Computed values

1. H3SBF4 [P-1]: hybrid DFT (HSE06) calculated band gap Eg 8.93 eV
2. Rb4NaCe3Se8 [R-3m]: r2SCAN+rVV10 calculated band gap Eg 0.00 eV
3. In2ScKCl6 [R-3]: r2SCAN+rVV10 calculated band gap Eg 3.24 eV
4. Pt6FeMo [P4/mmm]: DFT (r2SCAN) calculated band gap Eg 0.00 eV
5. Pt2KS3 [R-3m]: hybrid DFT (HSE06) calculated band gap Eg 2.12 eV
6. C14H14Cl2N4O4 [P21/c]: hybrid DFT (HSE06) calculated band gap Eg 2.97 eV
7. MgRb2GeTe4 [I-42m]: hybrid DFT (HSE06) calculated band gap Eg 1.52 eV
8. lithiophorite (LiMn3Al2O12H6): hybrid DFT (HSE06) calculated band gap Eg 2.55 eV